triclinic Au₂SbAsS₄ (P1, no. 1)
functional: r²SCAN
volume: 26.4 A^3/atom